amorphous InGaO_x (In/Ga = 1/2), O atom (bonded to 2 In and 1 Ga; 3.07 Å from the defect) at an O vacancy holding one H (charge +1; as H on metal; the missing O was bonded to 2 In and 1 Ga; nearest metals Ga at 1.9 Å, In at 2.7 Å, Ga at 3.0 Å, Ga at 3.2 Å and In at 3.2 Å); DFT (r2SCAN) (remark: not checked against measurements; a learned potential made the glass; without the cell's charged background, about 0.2 eV higher per unit of positive charge; with the core hole its sign may differ); initial-state O 1s core-level binding energy shift relative to the O average in the defect-free film 0.13 eV; O 1s BE shift (initial state only, same atom, defective minus pristine) 0.17 eV
Si monovacancy near the interface between Al₂O₃ and Si(001), 4.6 Å into the Si from interface 2, the lower (001) face of Si against Al2O3, at a site bonded to 4 Si; hybrid DFT (HSE06) (remark: one site in one model; a metastable level; a nearby site is lower; a lower state of another sort isn't counted; not converged with the cell's size; this method missed its lab check); thermodynamic charge-state transition energy (0/-2) from the top of the silicon valence band 0.82 eV
clean (110) surface of GaSb, etch step (*Sb)2(*SbH)GaBr → the surface without it + GaBr(g) (GaBr leaving; once the site has reacted with 1 HBr), cell area 1.58 nm²; RPBE//r2SCAN+rVV10 (remark: not checked against measurements; it's only for a move to another site); ΔE_rxn (to adsorbed products) 0.52 eV
lone Al adatom on stepped Rh(111) at the B step (triangular microfacet); transition-state theory on RPBE with PBEsol's prefactor (remark: the same calculation in r2SCAN+rVV10 missed its lab check on barriers); hop frequency per pathway along the bottom of the step at 25 °C 6.5e+07 s⁻¹; hop frequency per pathway along the bottom of the step at 100 °C 5.7e+08 s⁻¹; hop frequency per pathway along the bottom of the step at 250 °C 6.7e+09 s⁻¹; hop frequency per pathway along the bottom of the step at 400 °C 2.6e+10 s⁻¹
4H-SiC (P6₃mc, No. 186), aluminum dopant on a carbon site, C(k) site, total magnetization 0 μ_B (q = +5) and 1 μ_B (q = +4); hybrid DFT (HSE06) (remark: it has rearranged away from the named sites; an unsure charge correction; such values missed their lab check); lattice relaxation energy in charge state +5, starting from the relaxed structure of charge state +4 0.45 eV; Huang-Rhys parameter for charge state +5, from the relaxed geometry of charge state +4 7.8; effective harmonic phonon energy of the q = +5 potential energy curve in the +5/+4 configuration coordinate diagram 51 meV; lattice relaxation energy in charge state +4, starting from the relaxed structure of charge state +5 0.44 eV; Huang-Rhys parameter for charge state +4, from the relaxed geometry of charge state +5 7.7; effective harmonic phonon energy of the q = +4 potential energy curve in the +5/+4 configuration coordinate diagram 51 meV
polar orthorhombic (Pca21) ZrO2 with Sr on 3.12% of the cation sites, compensating vacancies on 1.56% of the O sites and uncompensated vacancies on 3.12% of the O sites, stress-free, one quasi-random Zr31SrO61 cell; DFT-PBEsol (remark: not checked against measurements); lattice constant a 5.263 angstrom; b-axis lattice parameter 5.053 angstrom; unit-cell edge c 5.080 angstrom
Zn_Al near the a-Al₂O₃/a-InGa₃Zn₂O₈ interface, at a depth of 2.0 Å in amorphous Al₂O₃ from interface 2, 4-fold coordinated by O; hybrid DFT (HSE06) (remark: one site in one model; a metastable level; involves a charge at which the stack's own anions bond to each other; not converged with the cell's size; this method missed its lab check; includes rebonding); ΔQ = (Σ mi ΔR_i²)^½ between charge states +1 and 0 6.9 amu^½ Å
single Mo atom inserted into an amorphous SiCN:H network with 21 at.% H, mean over the most stable site of each cell; DFT (r2SCAN) (remark: not checked against measurements; the glass is a bond-switching model; the guest binds to a flaw of the glass in some cells; inside a band); (+4/+3) charge transition level above the VBM -0.99 eV
one O₂ molecule on free-standing graphene with a V2 defect whose 4 edge carbons are exchanged for O; transition-state theory on rev-vdW-DF2 on r2SCAN+rVV10 geometries (remark: not checked against measurements; rough, by a factor of ten or more; no tunnelling); base-10 logarithm of the membrane-crossing rate per opening in s⁻¹ from the gas phase at 1 bar and 25 °C -60.3; base-10 logarithm of the membrane-crossing rate per opening in s⁻¹ from the gas phase at 1 bar and 400 °C -24.4
Ga vacancy near the pseudomorphic Al₀.₂₅Ga₀.₇₅N/GaN(0001) interface, 1.6 Å into Al₀.₂₅Ga₀.₇₅N from interface 1, Ga-face (0001) GaN against Al₀.₂₅Ga₀.₇₅N, site bonded to 4 N; hybrid DFT (HSE06) (remark: one site in one model; this method missed its lab check); position of the vertical 0 → -1 level above the top of the valence band of GaN 1.98 eV; Franck-Condon relaxation energy in charge state -1 after the vertical transition from 0 0.60 eV; position of the vertical -1 → 0 level above the top of the valence band of GaN 0.86 eV; Franck-Condon relaxation energy in charge state 0 after the vertical transition from -1 0.52 eV; ΔQ = (Σ mi ΔR_i²)^½ between charge states 0 and -1 1.9 amu^½ Å
VSi2 (P6222), free-standing 1.05 nm thick (0001) film, 5 atomic layers, 300 K, current along [11-20]; RPBE on rescaled r2SCAN geometries (remark: not checked against measurements); conductance per unit width in the ballistic limit (Fermi energy shifted by -0.2 eV) 4.49 G₀/nm; conductance per unit width in the ballistic limit (Fermi energy shifted by -0.1 eV) 3.87 G₀/nm; conductance per unit width in the ballistic limit (Fermi energy shifted by +0.1 eV) 4.72 G₀/nm; conductance per unit width in the ballistic limit (Fermi energy shifted by +0.2 eV) 5.41 G₀/nm
OH-terminated monoclinic HfO₂(001) (7.6 bridging OH nm⁻²), band of the Hf-O stretch of O bonded to three Hf (mixed with the antisymmetric Hf-O stretch of O bonded to three Hf; the lower in wavenumber of 2 such; one mode per cell) at the reacting site after the step O-H* + O-HfCl3* → (O)2HfCl2* + HCl (earlier: HfCl4 binds at O-H and loses Cl as HCl; one surface proton had also moved), simulation cell of 1.1 nm²; rev-vdW-DF2 (remark: the product may have lower forms); mean bond length ⟨r⟩ of the stretching bonds 2.165 angstrom
zinc-blende SiGe (F-43m), Hg on Si's site, an ordered alloy, charge +1, spin 3/2, about Td symmetry, nucleus: Hg with 4 Ge at 2.59 to 2.60 Å, part of the defect and with the most spin; PBEsol on HSE06 geometries (remark: the ground state is unsure; probably depends on the cell's size; sensitive to the k-mesh); site spin magnetisation (Voronoi-cell integration) 0.242 electrons
H transfer to the surface (SiH₄* → SiH₃* + H*) on the Si-terminated NbSi₂(10-12) slab with a preadsorbed F layer of 16.3 atoms nm⁻², A = 1.53 nm²; harmonic transition-state theory on optB88-vdW//rev-vdW-DF2 (remark: the same calculation in rev-vdW-DF2 missed its lab check on clean surfaces' barriers; the surface itself rearranges; it may split as it lands; the layer has a lower arrangement that the search missed; the layer rearranges into a higher form than its reference, and a lower one may exist; may include a further rebuilding of the surface); log10 k_fwd (s⁻¹) at 200 °C -6.5; log10 k_fwd (s⁻¹) at 300 °C -3.4; log10 k_fwd (s⁻¹) at 400 °C -1.3
polar orthorhombic (Pca21) Hf0.5Zr0.5O2 with Sr on 6.25% of the cation sites and compensating vacancies on 3.12% of the O sites, (111) film at 0% biaxial strain, one quasi-random Hf15Zr15Sr2O62 cell, uniform polarization reversal with the polar and spacer layers swapping roles; r2SCAN+rVV10; volume per cation site at the transition state 34.09 Å3; computed bandgap energy (at the transition state) 4.2 eV
reaction Mo(acac)3* → Mo(acac)2* + acac* on Mo(110) predosed with 3.4 C₂H₅ per nm², 1.75 nm² cell, acac: acetylacetonate; harmonic transition-state theory on optB88-vdW//rev-vdW-DF2 (remark: the same calculation in rev-vdW-DF2 missed its lab check on clean surfaces' barriers; may be too fast, as any rise to the separated fragments isn't counted); log10 k_fwd (s⁻¹) at 200 °C 12.7; log10 k_fwd (s⁻¹) at 300 °C 13.1; log10 k_fwd (s⁻¹) at 400 °C 13.1; log₁₀ of the reaction probability per gas-surface collision at 300 °C, without blocking by the layer 0.0